According to r2SCAN, interstitial C at the coincidence interface of B20 CoSi(001) with TiN(001) (solute coverage 1 atom per 0.77 nm², 4:9 coincidence cell, 0° rotation, TiN strained -2.4% and -2.4%) (remark: not checked against measurements; an idealized interface, with no sites tried inside the TiN; r2SCAN probably overstates its magnetism; the host has moments that may be an artifact; the interface was relaxed in a higher electronic state) has a free-surface segregation energy from an interstitial site in bulk CoSi (negative if bound) (solute on the CoSi fracture surface) of -2.69 eV.